Calculated properties

AuSb2S2 [P21/m] was studied in MS-B86bl (remark: doubtful: it includes the strain energy of another functional's geometry), where its formation energy equals -0.1 eV per atom.